TeSe₃O (space group P1) (under uniaxial strain of +4.5% in the [010] direction, other dimensions fixed) was studied in GGA-PBEsol, where its theoretical Eg equals 1.07 eV.

Within BLYP, MoLi₂NaF₆ (space group R3̄) (remark: doubtful: differences from other cells or methods may come from unequal k-meshes, smearings or other settings) is found to have a maximum site-projected spin moment of 1.699 μB.